Calculated properties

## SbY2(100) (P4/nmm, no. 129), d_slab = 11.0 Å
r²SCAN results
surface energy γ: 1.03 J m-2

## In5P4As (I-4), (100) surface, 4.7 Å film
r²SCAN results
surface energy γ: 1.03 J m-2

## ScAg3Zn2 (P63/mmc), (10-10) surface, 7.7 Å film
PBEsol results
surface energy γ: 1.31 J m-2

## AgBaSn(100) (P4/nmm, no. 129), d_slab = 4.9 Å
r2SCAN+SOC results
surface energy γ: 0.57 J m-2

## MnO8Sb2V(010) (Cmmm, no. 65), d_slab = 9.8 Å
r²SCAN results
surface energy γ: 0.70 J m-2

## ordered In0.5Ga0.5Te(101) (I4/mcm, no. 140), d_slab = 7.8 Å
HSE06 results
remark: doubtful: it includes the strain energy of another functional's geometry
surface energy γ: 0.33 J m-2

## N2SrTi(100) (P4/nmm, no. 129), d_slab = 17.3 Å
vdW-DF3-opt2 results
remark: doubtful: it includes the strain energy of another functional's geometry
surface energy γ: 1.44 J m-2

## GaIrMgTi(110) (F-43m, no. 216), d_slab = 10.9 Å
GAM results
remark: doubtful: it includes the strain energy of another functional's geometry
surface energy γ: 2.15 J m-2

## Zr3Co2Cu (P4/mmm), (110) surface, 9.0 Å film
r²SCAN results
surface energy γ: 1.59 J m-2

## Al5Ni3Pt2(101) (P4/mmm, no. 123), d_slab = 5.8 Å
HSE06 results
remark: doubtful: it includes the strain energy of another functional's geometry
surface energy γ: 2.06 J m-2

## RbK3Na2As2 (P3m1), (11-20) surface, 10.6 Å film
r²SCAN results
surface energy γ: 0.34 J m-2

## La3Cu2 (I4/mmm), (101) surface, 7.1 Å film
PBEsol results
surface energy γ: 1.11 J m-2